Computed values

Within WC, CdPb3Sn2S6 (Pm) (pressurized to 1.5 GPa) is found to have a theoretical band gap of 0.00 eV.

Pb4CdS3Se2 (I4mm) (+2.25% biaxial strain in the (110) plane, other dimensions held) was studied in PBEsol, where its strain-induced change in total energy equals 10.99 meV per atom and its mean biaxial stress (tension positive) equals 2.780 GPa.